Calculated properties

Crystal & Symmetry & System & Method & Remark & Result \\
\hline
FeCo5Ga4 & P4/mmm & (110) surface, 6.0 Å film & r2SCAN meta-GGA & - & electronic DOS in a window of about ±0.2 eV centered on the Fermi energy 0.480 states/eV per atom; spin polarization P close to the Fermi level -10.76 %; maximum local spin moment 3.124 μ_B \\
ZrMo$_{3}$C$_{2}$N$_{2}$ & C2/m & - & OFR2 & - & electronic DOS in a window of about ±0.2 eV centered on the Fermi energy 0.261 states/eV per atom \\
Pt$_{2}$PdIn$_{4}$ intermetallic & R-3m & (10-11) facet, slab thickness = 3.6 Å & HISS & doubtful: the k-mesh, or the interpolation on it, may be too coarse & electronic DOS in a window of about ±0.2 eV centered on the Fermi energy 0.381 states/eV per atom \\
MgLaSc2Pd4(11-20) surface & R-3m, #166 & thickness t = 4.6 Å & HSE06 hybrid DFT & - & electronic DOS in a window of about ±0.2 eV centered on the Fermi energy 0.587 states/eV per atom \\